Computed values

Task: estimate the r²SCAN result for Sc4HfCo5 in P4/mmm.
Answer: bulk modulus 111 GPa

Task: estimate the PBEsol result for orthorhombic ordered TiGe₁.₅Si₀.₅ in Pmma, orthorhombic.
Answer: bulk modulus 124 GPa

Task: estimate the r²SCAN result for orthorhombic RuRh in Pmma, orthorhombic.
Answer: bulk modulus 312 GPa

Q: What does r²SCAN give for orthorhombic CoNiAs in Amm2, orthorhombic?
A: The bulk modulus is 156 GPa.